When SnSe2 (P-3m1) is measured, the formation enthalpy is -0.4308 eV/atom (298 K). When tin diselenide [P6₃/mmc] is calculated with MACE-MPA-0 (machine-learned potential) (remark: doubtful: it includes the strain energy of another functional's geometry), the formation energy from the elements is -0.11 eV/atom.

When TaHfPb₂O₆ [P4/mmm] is calculated with SevenNet-0 (machine-learned potential), the formation energy from the elements is -2.33 eV/atom.

We ran PBEsol+D3(BJ) on Li6NI3 [I4/m] and found that its formation energy from the elements is -1.24 eV/atom.

We ran rev-vdW-DF2 on BiMn₂Br [R3m] and found that its formation energy from the elements is 0.07 eV/atom.